- diamond cubic Si [Fd-3m], (111) surface, 9.5 Å film, hydrogen-capped: DFT-PBEsol (remark: doubtful: it includes the strain energy of another functional's geometry) surface formation energy with respect to the bulk and H₂ molecules 0.147 J/m^2
- 4H-Ge(0001) surface [P6₃/mmc], hydrogen-terminated film, 6.7 Å thick: PW91 (remark: doubtful: it includes the strain energy of another functional's geometry) surface formation energy with respect to the bulk and H₂ molecules 0.229 J/m^2
- wurtzite Si₀.₅Ge₀.₅(112̄0) surface, hydrogen-terminated film, 9.9 Å thick: SevenNet-l3i5 (machine-learned potential) surface formation energy with respect to the bulk and H₂ molecules 0.263 J/m^2
- 2H-CSi(112̄0) surface [P6₃mc], hydrogen-terminated film, 6.2 Å thick: WC (remark: doubtful: it includes the strain energy of another functional's geometry) surface formation energy with respect to the bulk and H₂ molecules -0.040 J/m^2